Calculated properties

the gas-phase formation of Ta(CH3CH2O)I4 and HI from TaI5 and CH3CH2OH by protonolysis was studied in ωB97M-V//ωB97X-D3(BJ) (remark: this method missed its lab check on transition metals' reaction enthalpies), where its ΔHr(T = 298 K) equals -70.1 kJ mol⁻¹, its reaction Gibbs free energy (T = 100 °C, p = 1 bar) equals -67.7 kJ mol⁻¹, its reaction Gibbs free energy (T = 200 °C, p = 1 bar) equals -66.8 kJ mol⁻¹, its reaction Gibbs free energy (T = 300 °C, p = 1 bar) equals -65.9 kJ mol⁻¹ and its reaction Gibbs free energy (T = 400 °C, p = 1 bar) equals -65.0 kJ mol⁻¹. Within PBEsol, the band of the bend of OH bonded to two Hf (the higher in wavenumber of 2 such; one mode per cell) at the reacting site before the step O-HfCl3* + H2O → O-HfCl2(OH)* + HCl (earlier: HfCl4 binds at O-H and loses Cl as HCl) on (-111) facet of monoclinic HfO2 hydroxylated to 2.3 terminal and 2.3 bridging OH sites per nm² (cell area 1.3 nm²) (remark: such values missed their lab check in r2SCAN+rVV10) is found to have a vibrational frequency in the harmonic approximation of 733 cm-1. The band of the bend of OH bonded to two Al (mixed with the Mo-F stretch of F bonded to Mo; the 4th highest in wavenumber of 4 such; one mode per cell) at the reacting site after the step O-H* + MoF6 → O-MoF5* + HF on hydroxyl-covered (0001) face of alpha-Al2O3 with 15.3 bridged OH groups/nm² (cell area 1.4 nm²) was studied in PBEsol (remark: such values missed their lab check in r2SCAN+rVV10; the product may have lower forms; less sure, as it couples to atoms that were held), where its vibrational frequency in the harmonic approximation equals 713 cm-1. Within r2SCAN+rVV10, a gain peak (mostly the wag of CH2 bonded to C and Si) in the infrared difference spectrum (after less before, reacting groups only, field normal to the surface, 20 cm-1 line width) of the step O-H* + O-Si(nPr)Cl2* → (O)2Si(nPr)Cl* + HCl (earlier: Si(nPr)Cl3 binds at O-H and loses Cl as HCl) on a-SiO2 (4.1 OH/nm²) (cell area 1.5 nm²) (remark: not checked against measurements; one small patch, and a learned potential made the glass; the product may have lower forms) is found to have an infrared intensity per cell of a single line as high as the gain peak of 8.9 km/mol. Within HSE06 on r2SCAN+rVV10 geometries, tetragonal (P42/nmc) Hf0.5Zr0.5O2 with Sr on 6.25% of the cation sites and W on 6.25% of the cation sites (stress-free, one quasi-random Hf14Zr14Sr2W2O64 cell) (remark: not checked against measurements; the tetragonal cell is distorted, and is tetragonal only on average) is found to have a theoretical E_gap (counting any defect levels) of 4.3 eV. Within PBEsol, Pd at the Σ5 (001) twist GB in bcc Mo (1 solute atom per 0.99 nm²) (remark: only its sign in r2SCAN was checked against measurements) is found to have a free-surface minus interface segregation energy per solute atom (Rice-Wang, negative = embrittling), with the solute at its as-cleaved surface site of -0.96 eV. Cleavage fracture on (011) planes in Cu3 Sn1 (Pmmn) (β-Cu3Ti-type (D0a, oP8), b shortest and a longest, cut between layers 0.61 Å apart, Cu on top of both surfaces) was studied in r2SCAN+rVV10 on r2SCAN geometries (remark: not checked against measurements), where its relaxed W_sep (1×1 cell, total for the two surfaces) equals 2.87 J m⁻², its ideal work of separation W_sep to create two unrelaxed surfaces equals 3.31 J m⁻² and its peak cohesive stress in unrelaxed cleavage, approximated by the stress at r2SCAN's peak-stress opening equals 18.0 GPa. An O atom (bonded to 2 Ga and 1 Zn; 3.43 Å from the defect) at interstitial H (charge -1; as a hydroxyl; nearest metals Zn at 2.4 Å, Zn at 2.6 Å, Zn at 2.6 Å, Zn at 2.6 Å and Zn at 2.7 Å) in non-crystalline Ga-Zn oxide of metal composition Ga:Zn = 1:2 was studied in LAK on r2SCAN geometries (remark: such values missed their lab check; a learned potential made the glass; metals trap two of the electrons, and in HSE06 such forms are almost never as stable as charge +1; includes a lasting rearrangement of the glass), where its ¹⁷O QCC (C_Q) equals 4.38 MHz.